crystal & case & method & remark & ¹¹⁵In quadrupolar coupling constant C_Q [MHz] & η$_Q$ \\
\hline
low-density a-InGaZnO$_4$ (ρ = 5.24 g/cm³) & In atom (neighbours O at 2.15, 2.23, 2.25, 2.30 and 2.47 Å; H at 1.75 Å; nearest metal Zn at 2.96 Å; 1.75 Å from the defect) at interstitial H (charge -1; as H on metal; nearest metals In at 1.7 Å, Ga at 2.7 Å, Zn at 3.0 Å, Zn at 3.3 Å and Ga at 3.5 Å) & r²SCAN & such values missed their lab check, which had only other elements; a learned potential made the glass; usually not the lowest form at this charge; the sign means little, as η is near 1 & -315 & 0.95 \\